First-principles data

formula; case; theory; remark; isotropic ⁴⁷Ti hyperfine coupling a [MHz]
rutile titanium dioxide; (V_{O} + Al_{Ti}) complex, charge 0, spin 1/2, about C1 symmetry, nucleus: Ti with 6 O at 1.86 to 2.04 Å, 2.8 Å from the atom with the most spin; DD-PBE0 on HSE06 geometries; "hardly checked against measurements for such a metal; much of the isotropic part may be the PAW potential's error; the orbital term is left out, and may be large"; 7.37